Simulation summary

Calculations on C<sub>4</sub>H<sub>5</sub>N<sub>3</sub>O<sub>2</sub> [P1] (pressure: 4 GPa) with HSE06+D3 yield a computed band gap of 2.88 eV.